Simulation summary

Within r2SCAN, the V_Zn^0 defect (site 2 of 2) in TiRh4Zn2Ga (#123) (32-atom cell, from the pure elements) is found to have a formation energy of 2.70 eV.
The (110) surface of Pd4AgO8 (C2/m) (15.6 Å film) was studied in r2SCAN, where its theoretical energy gap equals 0.00 eV.
A thin (001)-oriented layer of NiAu (about 14 Å thick) was studied in PBEsol, where its near-Fermi-level density of states (DOS, window half-width ≈ 0.2 eV) equals 1.092 states/eV per atom, its spin polarization P close to the Fermi level equals -62.00 % and its maximum spin magnetic moment on a single atom equals 0.540 μ_B.
Within PET-OMAD-S+D3(BJ) (machine-learned potential), Cs2AuBr7 (#139) (remark: without LO-TO splitting) is found to have a maximum zone-center phonon frequency (no LO-TO splitting) of 254 cm-1.
A freestanding sheet of Zr2TiS3Se3 was studied in HSE06, where its VBM depth below vacuum equals 6.27 eV.
Within PBEsol+DMFT, MoRu2Ni2 (#107) is found to have a maximum dynamically screened moment of a d shell in the paramagnetic state of 0.243 μ_B and a highest instantaneous on-site magnetic moment of the d electrons of 1.762 μ_B.
MgSc4Ir2Cu (R-3m) was studied in r2SCAN, where its a-axis length equals 4.630 Å and its lattice parameter c equals 22.77 Å.
the CaAg2In (110) surface (#225) (9.8 Å film) was studied in HSE06, where its theoretical energy gap equals 0.00 eV.
Within rev-vdW-DF2, Au2Ag2GaSn7 (P1) (middle pair) is found to have a near-Fermi-level density of states (DOS, window half-width ≈ 0.4 eV) of 0.431 states/eV per atom.
Within PBEsol, the Y3Zn2Al3 (110) surface (#63) (8.1 Å film) is found to have a surface energy per unit area of 1.50 J/m2.
Within PBEsol, a thin (11-20)-oriented layer of PtFeO2 (about 8 Å thick (on the ordered crystal's own axes), with Cr for the outermost Fe) is found to have an average nearest-neighbour interatomic distance of 1.910 Å, a thickness between the outermost atoms of 6.997 Å and a first-neighbor distance from a substitutional site to the film's host atoms of 1.867 Å.
The (110) surface of TiO2-II (Pbcn) (3.5 Å film) was studied in HSE06, where its average nearest-neighbour interatomic distance equals 1.776 Å, its distance between the top and bottom atomic planes of the slab equals 2.451 Å and its minimum interatomic distance equals 1.721 Å.
Within r²SCAN-L, TiFeCoGa (#216) (remark: doubtful: it includes the strain energy of another functional's geometry) is found to have a ΔH_f of -0.45 eV/atom.
The (001) surface of TiVSn (I4/mmm) (21.4 Å film) was studied in LDA, where its near-Fermi-level density of states (DOS, window half-width ≈ 0.2 eV) equals 0.718 states/eV per atom.
The Ag_Sn defect in rutile SnO2 (#136) (1 in 8) was studied in r²SCANh (remark: doubtful: a missing or small moment may come from starting with too little spin, or none), where its theoretical largest energy gap near the Fermi level equals 1.013 eV, its total spin magnetic moment of the cell equals 0.000 μ_B and its maximum spin magnetic moment on a single atom equals 0.000 μ_B. When undoped SnO2 (P42/mnm) is measured, the band gap is 3.64 eV.
Within r2SCAN, Na2LiPSe4 (#82) is found to have a hole effective mass (harmonic mean over directions) of 0.954 m_e.
Ag25Ge2 (#166) (far pair) was studied in OFR2 (remark: doubtful), where its near-Fermi-level density of states (DOS, window half-width ≈ 0.4 eV) equals 0.240 states/eV per atom.
A (010) film of CaPtGa2 (about 10 Å thick) was studied in HISS, where its electron work function equals 2.80 eV.
Within PBEsol+DMFT, the Co4Ni5 (100) surface (#139) (7.4 Å film) is found to have a maximum dynamically screened moment of a d shell in the paramagnetic state of 1.454 μ_B, a highest instantaneous on-site magnetic moment of the d electrons of 1.840 μ_B and a m*/m_band of 3.070.
Within PBEsol, the Hg_Li defect in RbLiCrO4 (#173) (1 in 6) is found to have a total spin magnetic moment of the cell of 1 μ_B and a maximum spin magnetic moment on a single atom of 0.149 μ_B.
The V_F^0 defect (site 2 of 3) in CrOF3 (#76) (40-atom cell) was studied in LDA, where its total spin magnetic moment of the cell equals 9 μ_B and its maximum spin magnetic moment on a single atom equals 1.946 μ_B.
Sc3IrGa2Al3 (#189) was studied in PBEsol, where its cell volume per atom equals 17.3 Å³/atom.
Cd substituting for Si in hexagonal diamond Si (P63/mmc) (1 in 48) was studied in PBEsol (remark: doubtful), where its total spin magnetic moment of the cell equals 0.495 μ_B and its maximum spin magnetic moment on a single atom equals 0.034 μ_B.
A (010) film of IrCo (about 8 Å thick ({0001} on the underlying hexagonal axes), with Pt for the outermost Co) was studied in HSE06, where its near-Fermi-level density of states (DOS, window half-width ≈ 0.2 eV) equals 0.526 states/eV per atom, its spin polarization P close to the Fermi level equals 12.57 % and its maximum spin magnetic moment on a single atom equals 2.300 μ_B.
Sr3Nb2O8 (#166) was studied in GW (G₀W₀@HSE06), where its theoretical energy gap equals 6.39 eV.
The Nb_W defect in triclinic CuWO4 (#2) (1 in 4) was studied in r²SCAN+rVV10 (remark: not the ground state), where its total spin magnetic moment of the cell equals 3 μ_B and its maximum spin magnetic moment on a single atom equals 0.691 μ_B.
The (110) surface of K3BP2 (C2/c) (6.2 Å film) was studied in LDA (remark: doubtful: it includes the strain energy of another functional's geometry), where its surface energy per unit area equals 0.31 J/m2.
Within TASK, ZrVS2Se2 (#10) is found to have a near-Fermi-level density of states (DOS, window half-width ≈ 0.2 eV) of 0.363 states/eV per atom, a spin polarization P close to the Fermi level of 82.38 % and a maximum spin magnetic moment on a single atom of 1.556 μ_B.
Within HSE06, the (001) surface of MnRhP (Pnma) (10.5 Å film) is found to have an electron work function of 4.35 eV.
the Y2CN2O2 (11-20) surface (#164) (9.2 Å film) was studied in MACE-MPA-0 (machine-learned potential), where its surface energy per unit area equals 1.01 J/m2.
Within TM, YbCoIn5 (#123) (remark: doubtful) is found to have a near-Fermi-level density of states (DOS, window half-width ≈ 0.4 eV) of 0.485 states/eV per atom.
Within vdW-DF2, the Ga_Ge defect in CaNiGe (#129) (1 in 8) is found to have a near-Fermi-level density of states (DOS, window half-width ≈ 0.4 eV) of 0.826 states/eV per atom.